crystal & case & method & remark & result \\
\hline
Ag at the Σ13 symmetric tilt grain boundary of fcc Cu with boundary plane (320) and tilt axis [001] & lowest-energy site, one solute atom per 0.69 nm² & r2SCAN meta-GGA & - & closest Ag-Cu separation at the solute atom 2.70 angstrom; Bader charge on the Ag solute atom -0.09 e; Voronoi polyhedral volume of the Ag solute atom 14.3 Å3 \\
Ag at the Cu(111)/N-terminated wurtzite AlN(000-1) coincidence interface & preferred site, area per solute 0.72 nm², surface cell ratio 13:9, relative rotation 13.9°, residual AlN strain -2.2% / -2.2% & r2SCAN meta-GGA & an idealized interface, with no sites tried inside the AlN & closest Ag-Cu separation at the solute atom 2.62 angstrom; Bader charge on the Ag solute atom -0.02 e; local magnetic moment of the Ag solute from Hirshfeld analysis 0.00 μ_B; Voronoi polyhedral volume of the Ag solute atom 16.1 Å3 \\